Relaxed structures from a DFT study of interstitial H in amorphous In-Ga-Sn-Zn oxide (In:Ga:Sn:Zn = 2:1:1:2)

They can include metastable forms and reference structures, such as a clean host or a free molecule. Learned potentials proposed many of the starting structures, and made any amorphous part.

A periodic cell (Ga10HIn20O85Sn10Zn20, charge -1), relaxed in r2SCAN:
146
Lattice="12.0614 0 0 0 12.0614 0 0 0 12.0614" pbc="T T T"
O 4.997 10.401 0.014
O 2.09 2.874 0.145
O 1.984 5.893 0.076
O 10.211 9.562 0.105
In 5.459 1.574 0.159
O 7.252 2.644 0.177
O 0.459 8.239 0.221
Sn 0.15 10.248 0.226
O 3.57 0.571 0.57
O 3.729 7.885 0.607
H 4.259 5.051 0.731
O 11.204 2.982 0.892
Ga 1.965 7.494 0.909
In 0.942 4.401 0.976
O 6.6 7.911 1.038
Zn 6.6 10.141 1.05
O 6.774 5.067 1.156
Zn 11.542 1.142 1.505
O 6.247 0.179 1.628
Zn 8.306 0.158 1.832
Zn 4.03 11.021 1.813
Sn 2.888 2.095 1.871
O 4.83 2.747 1.89
O 9.945 7.364 1.976
Ga 4.965 7.995 1.957
Zn 7.421 3.368 2.094
In 7.98 6.471 2.099
Zn 9.645 9.316 2.101
Ga 10.423 3.929 2.242
Zn 5.043 4.705 2.195
O 11.931 10.04 2.254
O 7.961 10.261 2.335
O 1.187 1.115 2.491
O 11.765 5.153 2.48
O 2.148 3.809 2.711
O 8.849 4.596 2.692
O 1.616 7.461 2.706
O 10.103 0.546 2.773
O 5.011 9.575 2.887
O 4.41 6.645 3.133
O 3.723 0.668 3.192
O 7.792 1.749 3.247
O 2.49 10.474 3.194
Ga 1.213 9.189 3.41
In 5.803 0.854 3.575
In 11.415 6.792 3.631
Zn 10.888 11.08 3.627
O 10.802 3.02 3.83
O 7.302 7.341 3.863
O 6.097 4.581 3.983
Sn 1.949 0.162 4.115
O 9.581 9.735 4.134
Ga 9.471 1.703 4.178
Ga 2.663 6.639 4.273
In 0.834 3.705 4.368
In 7.415 9.49 4.375
O 12.017 8.528 4.594
O 1.053 5.803 4.811
Sn 5.692 6.393 4.821
O 2.573 8.418 4.948
O 5.969 11.12 4.941
O 0.293 11.362 4.89
O 1.824 1.972 5.041
In 4.163 9.833 5.004
O 10.145 6.121 5.227
O 5.253 1.958 5.254
Zn 9.922 4.204 5.297
O 3.814 5.73 5.469
O 8.58 2.885 5.632
O 5.654 8.311 5.592
O 10.288 1 5.747
Zn 10.382 9.067 5.711
In 6.542 3.475 5.806
O 3.016 11.637 5.795
O 11.738 3.885 6.191
In 3.453 1.894 6.32
Zn 1.206 8.379 6.336
O 6.892 5.616 6.418
Zn 8.561 6.784 6.39
O 8.35 8.784 6.37
O 8.174 11.698 6.538
Ga 11.621 11.994 6.45
Zn 6.167 0.012 6.741
In 11.632 5.945 6.967
O 11.358 8.031 7.073
O 10.664 10.569 7.161
Sn 8.935 1.348 7.279
O 3.927 9.456 7.318
O 6.999 1.838 7.471
O 2.211 3.202 7.468
In 3.129 5.121 7.467
O 5.022 3.907 7.559
O 1.657 6.692 7.572
Ga 8.505 10.229 7.592
O 4.483 0.74 7.757
O 0.408 0.867 7.758
In 5.776 8.529 7.752
Sn 0.178 2.927 7.946
O 9.542 5.86 7.866
In 2.94 11.239 7.936
O 1.345 9.716 7.969
O 4.57 6.645 8.059
O 10.132 2.668 8.152
O 6.64 10.463 8.246
Zn 2.943 8.073 8.344
Sn 6.18 5.514 8.465
Sn 11.513 9.344 8.636
O 11.972 4.826 8.7
O 7.271 7.257 8.662
In 5.554 2.25 8.936
Zn 9.195 4.252 8.86
O 9.358 9.384 9.077
O 7.189 3.966 9.237
Zn 9.308 7.238 9.222
O 9.067 0.274 9.272
O 2.654 4.629 9.769
O 11.373 7.66 9.802
O 3.86 10.922 9.815
O 2.221 0.894 9.887
O 0.356 2.591 9.988
In 0.953 6.146 9.998
O 5.345 8.74 9.967
Zn 0.239 0.602 10.088
O 11.489 10.744 10.117
O 2.685 7.474 10.154
Sn 5.877 10.741 10.183
O 6.357 0.673 10.384
Ga 2.481 2.78 10.379
O 4.4 2.65 10.599
O 5.861 5.824 10.554
O 9.229 3.595 10.712
Sn 9.392 10.764 10.698
In 8.426 1.663 10.785
Zn 11.095 3.618 10.986
In 6.877 7.723 10.971
In 3.856 5.769 11.147
O 8.763 6.833 11.109
Zn 3.611 9.057 11.05
O 7.549 9.975 11.117
Ga 2.875 11.819 11.152
Zn 7.281 4.48 11.356
O 11.607 5.418 11.541
O 2.113 10.283 11.807
In 10.648 7.279 11.938
O 0.076 0.159 12.053
O 9.123 0.181 12.059

A periodic cell (Ga10HIn20O85Sn10Zn20, charge -1), relaxed in HSE06:
146
Lattice="12.0614 0 0 0 12.0614 0 0 0 12.0614" pbc="T T T"
O 0.032 0.144 0.001
O 5.002 10.413 0
O 1.974 5.89 0.084
O 10.216 9.569 0.091
In 5.446 1.562 0.164
O 7.228 2.632 0.171
O 2.088 2.88 0.161
O 0.448 8.245 0.229
Sn 0.141 10.247 0.219
O 3.563 0.57 0.566
O 3.708 7.907 0.616
H 4.257 5.086 0.704
O 11.222 2.998 0.917
Ga 1.953 7.492 0.908
In 0.945 4.404 0.99
O 6.584 7.907 1.026
Zn 6.609 10.122 1.034
O 6.772 5.069 1.159
Zn 11.561 1.154 1.521
O 6.229 0.18 1.644
Zn 8.306 0.149 1.844
Zn 4.054 11.037 1.819
Sn 2.881 2.089 1.873
O 4.796 2.762 1.862
O 9.921 7.364 1.972
Ga 4.955 7.991 1.953
Zn 7.432 3.355 2.077
In 7.974 6.465 2.1
Zn 9.654 9.314 2.102
Zn 5.045 4.706 2.191
O 11.926 10.044 2.243
Ga 10.442 3.949 2.262
O 7.959 10.252 2.333
O 11.746 5.208 2.435
O 1.21 1.095 2.499
O 2.111 3.78 2.718
O 8.846 4.587 2.655
O 1.627 7.476 2.703
O 10.106 0.569 2.783
O 5.001 9.567 2.885
O 4.416 6.643 3.132
O 3.739 0.671 3.191
O 2.482 10.478 3.187
O 7.787 1.74 3.253
Ga 1.209 9.194 3.393
In 5.812 0.83 3.593
Zn 10.902 11.1 3.625
In 11.424 6.779 3.657
O 10.817 3.043 3.85
O 7.283 7.344 3.846
O 6.089 4.585 4.001
Sn 1.977 0.152 4.118
O 9.586 9.757 4.13
Ga 9.468 1.72 4.183
Ga 2.67 6.647 4.266
In 0.861 3.69 4.405
In 7.435 9.48 4.367
O 12.018 8.527 4.581
O 1.072 5.786 4.772
Sn 5.692 6.392 4.821
O 2.58 8.421 4.938
O 5.992 11.099 4.936
O 0.303 11.398 4.887
O 1.869 1.96 5.035
In 4.181 9.808 4.99
O 10.159 6.113 5.248
O 5.273 1.942 5.267
Zn 9.949 4.188 5.346
O 3.823 5.745 5.465
O 8.572 2.89 5.631
O 5.662 8.296 5.6
O 10.261 0.994 5.749
Zn 10.393 9.095 5.714
In 6.545 3.475 5.801
O 3.041 11.601 5.781
O 11.767 3.903 6.212
In 3.468 1.906 6.328
Zn 1.208 8.378 6.324
O 6.884 5.613 6.42
Zn 8.559 6.778 6.412
O 8.368 8.783 6.358
Ga 11.623 12.02 6.446
O 8.178 11.694 6.579
Zn 6.176 0.016 6.735
In 11.62 5.96 7
O 11.367 8.04 7.076
O 10.703 10.578 7.157
Sn 8.936 1.341 7.296
O 3.927 9.418 7.314
O 2.214 3.225 7.438
In 3.131 5.125 7.448
O 7.01 1.838 7.486
O 1.662 6.685 7.535
O 5.029 3.899 7.553
Ga 8.478 10.207 7.598
O 4.474 0.741 7.747
O 0.41 0.907 7.735
In 5.758 8.509 7.761
O 9.543 5.862 7.89
In 2.977 11.197 7.906
Sn 0.188 2.941 7.962
O 1.36 9.71 7.978
O 10.132 2.68 8.12
O 4.562 6.622 8.069
O 6.624 10.436 8.247
Zn 2.921 8.052 8.35
Sn 6.174 5.509 8.459
O 7.254 7.25 8.647
Sn 11.526 9.358 8.63
O 11.991 4.838 8.703
In 5.551 2.242 8.931
Zn 9.178 4.235 8.865
O 9.366 9.401 9.065
O 7.175 3.977 9.239
Zn 9.318 7.259 9.228
O 9.069 0.287 9.286
O 2.648 4.615 9.782
O 11.391 7.681 9.797
O 3.87 10.935 9.796
O 2.213 0.918 9.921
O 0.335 2.6 9.988
In 0.943 6.139 10.022
O 5.342 8.739 9.975
Zn 0.24 0.616 10.116
O 11.479 10.747 10.108
O 2.675 7.452 10.161
Sn 5.878 10.734 10.181
O 6.346 0.661 10.383
Ga 2.495 2.78 10.406
O 5.847 5.83 10.542
O 4.413 2.635 10.593
O 9.218 3.556 10.709
Sn 9.394 10.764 10.692
In 8.405 1.644 10.798
Zn 11.079 3.619 11.012
In 6.867 7.714 10.967
In 3.841 5.769 11.13
O 8.767 6.876 11.101
Zn 3.608 9.059 11.057
O 7.551 9.974 11.094
Ga 2.887 11.816 11.141
Zn 7.23 4.461 11.352
O 11.597 5.429 11.535
O 2.087 10.291 11.761
In 10.645 7.284 11.945
O 9.091 0.162 12.055

A periodic cell (Ga10HIn20O85Sn10Zn20, charge -1), relaxed in r2SCAN:
146
Lattice="12.0614 0 0 0 12.0614 0 0 0 12.0614" pbc="T T T"
O 9.078 0.142 0.009
O 2.016 2.783 0.109
O 10.249 9.507 0.121
O 5.085 10.419 0.051
In 5.45 1.662 0.166
O 7.311 2.639 0.212
Sn 0.182 10.155 0.227
O 0.516 8.097 0.278
O 2.599 5.665 0.527
O 3.596 0.566 0.562
H 9.482 4.932 0.694
O 3.761 8.006 0.651
O 11.276 2.989 0.85
Ga 2.064 7.372 0.937
In 1.009 4.398 0.973
Zn 6.698 10.024 0.992
O 6.642 7.88 1.053
O 6.694 5.029 1.254
Zn 11.547 1.161 1.454
O 6.15 0.255 1.703
O 4.659 2.949 1.709
Zn 8.266 0.182 1.816
Sn 2.835 2.062 1.848
Zn 4.277 11.103 1.849
Ga 10.26 4.158 1.932
O 9.9 7.375 1.975
Ga 5.002 7.988 1.991
Zn 9.58 9.303 2.071
Zn 7.43 3.374 2.165
In 7.974 6.424 2.16
O 11.715 5.253 2.335
O 12.055 10.007 2.251
O 7.94 10.309 2.34
Zn 5.01 4.708 2.368
O 1.192 1.007 2.455
O 10.138 0.48 2.713
O 2.063 3.734 2.745
O 1.678 7.429 2.745
O 8.766 4.614 3.032
O 5.12 9.535 2.967
O 4.448 6.567 3.096
O 3.747 0.723 3.207
O 7.825 1.72 3.238
O 2.612 10.428 3.302
Ga 1.28 9.169 3.432
O 10.741 3.09 3.599
In 11.412 6.817 3.584
Zn 10.917 11.011 3.563
In 5.842 0.809 3.694
O 7.261 7.344 3.9
Sn 1.963 0.13 4.107
Ga 9.57 1.7 4.051
O 6.057 4.556 4.099
O 9.57 9.693 4.097
In 0.685 3.619 4.317
Ga 2.586 6.592 4.304
In 7.379 9.492 4.373
O 12.027 8.524 4.582
O 0.962 5.758 4.823
Zn 9.611 4.337 4.852
Sn 5.663 6.396 4.866
O 0.3 11.308 4.856
O 1.757 1.924 5.036
O 2.566 8.359 5.013
In 4.126 9.82 5.048
O 5.949 11.106 5.012
O 10.082 6.191 5.169
O 5.225 1.967 5.287
O 3.773 5.726 5.477
O 10.303 0.994 5.644
O 8.546 2.906 5.62
O 5.599 8.286 5.661
Zn 10.357 9.026 5.688
O 2.998 11.644 5.84
In 6.508 3.473 5.892
O 11.637 3.783 6.111
In 3.401 1.84 6.303
Zn 1.152 8.334 6.341
Zn 8.508 6.829 6.389
O 8.316 8.826 6.375
Ga 11.603 11.963 6.391
O 6.848 5.651 6.47
O 8.159 11.73 6.531
In 11.509 5.841 6.812
Zn 6.15 12.048 6.827
Sn 8.917 1.423 7.121
O 11.336 7.971 7.061
O 10.645 10.542 7.121
In 3.114 5.09 7.448
O 3.905 9.472 7.378
O 6.989 1.858 7.5
O 2.198 3.178 7.451
O 5.02 3.923 7.601
O 1.634 6.655 7.623
Ga 8.528 10.282 7.613
O 0.413 0.817 7.696
O 4.47 0.747 7.782
O 9.471 5.859 7.832
In 5.745 8.536 7.806
Sn 0.143 2.87 7.857
O 1.331 9.663 7.991
In 2.899 11.266 8.001
O 10.12 2.57 8.164
O 4.504 6.601 8.204
O 6.638 10.471 8.271
Zn 2.88 8.106 8.373
Sn 6.177 5.505 8.512
O 11.846 4.767 8.586
Sn 11.478 9.312 8.613
O 7.226 7.259 8.721
Zn 9.235 4.223 8.818
In 5.532 2.25 8.958
O 9.355 9.349 9.062
Zn 9.308 7.222 9.21
O 9.04 0.151 9.299
O 7.201 3.989 9.298
O 2.542 4.625 9.745
In 0.872 6.158 9.73
O 2.197 0.817 9.842
O 11.332 7.639 9.81
O 0.379 2.559 9.909
O 3.897 10.932 9.855
O 5.331 8.734 10.011
Zn 0.216 0.561 10.096
O 11.497 10.688 10.102
O 2.579 7.479 10.215
Sn 5.905 10.755 10.213
Ga 2.406 2.748 10.346
O 6.347 0.704 10.414
O 4.333 2.675 10.576
O 9.3 3.528 10.646
O 5.82 5.79 10.655
Sn 9.424 10.729 10.714
In 8.443 1.621 10.753
In 3.797 5.854 10.901
Zn 11.164 3.593 10.994
In 6.892 7.694 10.977
O 8.78 6.778 11.083
Zn 3.629 9.092 11.082
O 7.577 9.914 11.113
Ga 2.864 11.818 11.169
Zn 7.428 4.481 11.426
O 11.915 5.41 11.463
O 2.106 10.253 11.745
O 0.051 0.082 12.039
In 10.683 7.132 11.976

A periodic cell (Ga10HIn20O85Sn10Zn20, charge -1), relaxed in HSE06:
146
Lattice="12.0614 0 0 0 12.0614 0 0 0 12.0614" pbc="T T T"
O 9.048 0.101 0.025
O 5.119 10.437 0.05
O 2.02 2.778 0.121
O 10.263 9.501 0.141
In 5.439 1.666 0.17
O 7.302 2.613 0.202
Sn 0.191 10.144 0.217
O 0.509 8.092 0.278
O 2.593 5.669 0.525
O 3.602 0.569 0.559
H 9.487 4.937 0.644
O 3.747 8.016 0.656
O 11.29 3 0.855
Ga 2.057 7.372 0.935
In 1.018 4.395 0.971
O 6.616 7.859 1.044
Zn 6.724 9.96 0.973
O 6.705 5.015 1.248
Zn 11.59 1.164 1.425
O 6.144 0.295 1.743
O 4.639 2.954 1.703
Zn 8.251 0.158 1.826
Zn 4.346 11.135 1.847
Sn 2.835 2.053 1.856
Ga 10.281 4.194 1.9
O 9.872 7.361 1.977
Ga 4.982 7.995 1.994
Zn 7.465 3.346 2.127
Zn 9.565 9.285 2.08
In 7.952 6.421 2.163
O 0.034 10.008 2.237
O 11.711 5.316 2.273
Zn 5.035 4.702 2.381
O 7.919 10.292 2.354
O 1.215 0.985 2.455
O 10.177 0.463 2.668
O 2.03 3.707 2.74
O 1.705 7.441 2.744
O 8.778 4.609 2.984
O 5.098 9.543 2.96
O 4.453 6.577 3.103
O 3.75 0.719 3.214
O 7.866 1.715 3.256
Ga 1.287 9.16 3.43
O 2.607 10.423 3.371
Zn 10.953 10.997 3.542
O 10.761 3.125 3.598
In 11.414 6.802 3.603
In 5.841 0.822 3.726
O 7.245 7.36 3.889
Ga 9.637 1.686 3.963
Sn 1.968 0.128 4.119
O 6.059 4.594 4.114
O 9.578 9.71 4.091
In 0.703 3.614 4.345
Ga 2.589 6.594 4.303
In 7.394 9.497 4.393
O 12.024 8.519 4.568
Zn 9.579 4.351 4.809
O 0.969 5.746 4.787
Sn 5.655 6.425 4.868
O 0.287 11.352 4.865
O 1.776 1.921 5.027
O 2.574 8.343 5.03
In 4.123 9.818 5.037
O 5.96 11.112 5.017
O 10.079 6.19 5.177
O 5.205 2.001 5.283
O 3.779 5.732 5.475
O 10.272 1.03 5.598
O 8.483 3.011 5.657
O 5.606 8.305 5.661
Zn 10.356 9.045 5.693
In 6.454 3.518 5.906
O 2.999 11.648 5.858
O 11.664 3.795 6.13
In 3.392 1.825 6.312
Zn 1.149 8.318 6.342
Zn 8.49 6.852 6.429
O 8.329 8.865 6.387
Ga 11.564 11.995 6.386
O 6.816 5.689 6.48
O 8.176 11.774 6.568
In 11.463 5.834 6.838
Zn 6.165 12.038 6.854
Sn 8.88 1.516 7.025
O 11.338 7.968 7.06
O 10.654 10.551 7.128
O 2.198 3.185 7.434
In 3.111 5.088 7.437
O 3.916 9.456 7.379
O 6.97 1.874 7.511
O 5.021 3.937 7.619
O 1.629 6.632 7.624
O 0.373 0.848 7.683
Ga 8.561 10.335 7.656
O 4.466 0.749 7.782
In 5.754 8.55 7.808
Sn 0.141 2.878 7.867
O 9.457 5.862 7.852
O 1.339 9.651 7.994
In 2.935 11.23 7.998
O 10.1 2.552 8.137
O 4.492 6.601 8.195
O 6.646 10.472 8.283
Zn 2.886 8.077 8.372
Sn 6.158 5.524 8.518
O 11.83 4.762 8.595
Sn 11.491 9.304 8.613
O 7.208 7.263 8.72
Zn 9.21 4.197 8.816
In 5.518 2.245 8.957
O 9.379 9.335 9.064
Zn 9.322 7.236 9.225
O 7.191 4.029 9.307
O 9.027 0.056 9.351
In 0.868 6.148 9.727
O 2.535 4.609 9.753
O 11.354 7.635 9.804
O 2.197 0.814 9.852
O 0.377 2.553 9.903
O 3.917 10.94 9.857
O 5.338 8.742 10.015
Zn 0.22 0.544 10.081
O 11.508 10.65 10.112
O 2.575 7.461 10.218
Sn 5.922 10.749 10.222
O 6.34 0.698 10.417
Ga 2.401 2.736 10.359
O 4.333 2.659 10.572
O 9.293 3.449 10.631
O 5.785 5.802 10.648
Sn 9.434 10.688 10.741
In 8.433 1.557 10.754
In 3.773 5.843 10.897
Zn 11.153 3.588 10.992
In 6.883 7.676 10.969
O 8.787 6.806 11.086
Zn 3.637 9.091 11.086
O 7.582 9.878 11.107
Ga 2.876 11.814 11.168
Zn 7.41 4.444 11.41
O 11.919 5.403 11.455
O 2.106 10.254 11.729
O 0.042 0.058 12.02
In 10.689 7.109 11.994
